First-principles data

phosphorus trichloride (#2)
functional: PET-OMAD-S+D3(BJ) (machine-learned potential)
heat of formation: -0.77 eV/atom

HfAg2In (P2/m)
functional: vdW-DF
heat of formation: 0.05 eV/atom

Hf2Cu3Ga (#166)
functional: r2SCAN+D3(BJ)-ATM
heat of formation: -0.25 eV/atom

KMgTeI (#156)
functional: r²SCAN
heat of formation: -1.36 eV/atom

Zr3Ta2Al (#65)
functional: HSE06
heat of formation: -0.05 eV/atom

NaAlSe2 (#164)
functional: BEEF-vdW
heat of formation: -0.99 eV/atom

MgAgCuIn (#216)
functional: HSE06
remark: doubtful: it includes the strain energy of another functional's geometry
heat of formation: -0.14 eV/atom

Si3GeSn2 (#119)
functional: PBEsol
heat of formation: 0.13 eV/atom